We ran r2SCAN on VCo₃In₂ (space group P4/mmm) and found that its spontaneous magnetization is 0.028 T and its spin polarization of the density of states at the Fermi level is 12 %.
We ran r2SCAN on Na₃LiCuTeO₆ (space group C2) and found that its spontaneous magnetization is 0.089 T.
When C₄H₁₀Cl₄MoO₂ (space group Cc) is calculated with r2SCAN+rVV10, the spontaneous magnetization is 0.090 T.
We ran r2SCAN on Ti3Pd2 (space group P4/mmm) and found that its spontaneous magnetization is 0.076 T and its spin polarization of the density of states at the Fermi level is -2 %.
We ran r2SCAN on ScHfRh (space group P4/nmm) and found that its spontaneous magnetization is 0.14 T and its spin polarization of the density of states at the Fermi level is 27 %.
When Na4MnSbO6 (space group P1) is calculated with r2SCAN+U, the spontaneous magnetization is 0.34 T.
We ran r2SCAN on Sc2ZrZn3 (space group P4/mmm) and found that its spontaneous magnetization is 0.058 T and its spin polarization of the density of states at the Fermi level is 6 %.
When C₁₄H₁₂CoN₈ (space group P-1) is calculated with r2SCAN+rVV10, the spontaneous magnetization is 0.10 T.